Calculated properties

| Formula | Symmetry | Case | Theory | E<sub>surf</sub> [J/m2] |
|---|---|---|---|---|
| Pd3In3Ga4 | Im-3m | (110) surface, another cut | r2SCAN+rVV10 | 1.1 |